Simulation summary

Ga2BaO4 (space group P6322), lattice fixed to that of BaAl2O4 | HSE06+BSE | RI at 589 nm (incl. excitons): 1.873